Calculated properties

Ag solute at the (11-23)[1-100] STGB in hcp Ru, substitutional (Ru replaced), solute loading 1.21 atoms per nm² by r2SCAN -> shortest Ag-Ru distance 2.73 Å, Bader charge of the Ag solute -0.07 e, expansion normal to the boundary, relative to the clean one 0.02 Å